Simulation summary

## ordered Hf0.5Zr0.5O2 [Pc, monoclinic], Rh-for-Hf substitution, polar orthorhombic phase, Hf and Zr in alternate (001) planes, charge 0, spin 1/2, about C1 symmetry, nucleus: O with 1 Hf at 2.02 Å and 2 Zr at 2.02 to 2.13 Å, 2.81 Å from the atom with the most spin
r²SCAN on HSE06 geometries results
Voronoi atomic spin population ρ: 0.017 electrons